DFT results

When monoclinic Cs3NpO4(OH)2·3H2O (C2/c) is calculated with r2SCAN, the rms vibrational amplitude of cesium along a single axis at T = 298 K is 0.152 Å, the rms vibrational amplitude of neptunium along a single axis at T = 298 K is 0.111 Å, the rms vibrational amplitude of oxygen along a single axis at T = 298 K is 0.160 Å and the rms vibrational amplitude of hydrogen along a single axis at T = 298 K is 0.191 Å.
When BaScSe2F (P4/mmm) is calculated with HSE06 + SOC, the intrinsic Seebeck coefficient at 900 K with DOS scattering is -224 uV/K.
We ran r2SCAN on BaTiO3 (C2221) and found that its formation energy per atom is -3.40 eV atom⁻¹. Measurements on BaTiO3 (α) find a formation enthalpy of -1651.8 kJ/mol, or -3.424 eV/atom (298 K).
We ran r2SCAN on rhombohedral Zn3Ga2Se6 (R3) and found that its vibrational free energy F_vib at T = 50 K is 28 meV atom⁻¹, its vibrational free energy F_vib at T = 100 K is 24 meV atom⁻¹, its vibrational free energy F_vib at T = 200 K is 2 meV atom⁻¹, its vibrational free energy F_vib at T = 298 K is -30 meV atom⁻¹, its vibrational free energy F_vib at T = 600 K is -173 meV atom⁻¹ and its vibrational free energy F_vib at T = 1000 K is -421 meV atom⁻¹.